Compound  Case  Method  Remark  net Rh deposition per ALD cycle at 100 °C [atoms/nm²]
thermal ALD of Rh on the Rh(100) surface from alternating pulses of [RhCl(CO)2]2 and H2O  doses: 10 Pa for 2 s then 100 Pa for 10 s, with 5 s purges  a mean-field microkinetic model on rev-vdW-DF2 (worse than guessing on published processes)  this model missed its lab check; the model has no sink for the precursor's carbon, so any that stays limits growth; saturation is unsure, as dense layers rebuild the surface; no growth of Rh; that may be false, as this functional puts deposition too far uphill  0.00